First-principles data

Q: What does ωB97X-D3(BJ) give for the gas-phase protolysis ScCp2Cl + HI → ScCp2I + HCl?
A: The Sc–Cl interatomic distance for the bond that reacts in the first reactant is 2.37 Å, the Sc–Cl Mayer bond order in the first reactant (reacting bond) is 1.00, the Hirshfeld partial charge on the Sc atom of the first reactant is 0.44 e, the reacting H-I bond distance in reactant 2 is 1.61 Å and the MBO of the reacting H–I bond in reactant 2 is 0.99.